Simulation summary

| crystal | space group | method | result |
|---|---|---|---|
| NbRuNiSi3 | R3m | r²SCAN | density 6.184 g/cm³; mean distance to the nearest neighbour 2.411 Å; lattice constant a 3.931 Å; lattice constant c 20.28 Å; mean distance from the Nb site to its 10 nearest neighbours 2.684 Å |
| Li2UTe3 | C2/m | GGA-PBEsol | density 6.587 g/cm³; mean distance to the nearest neighbour 2.963 Å; lattice constant a 7.350 Å; lattice constant b 12.73 Å; lattice constant c 7.265 Å; β of the conventional cell 109.7 ° |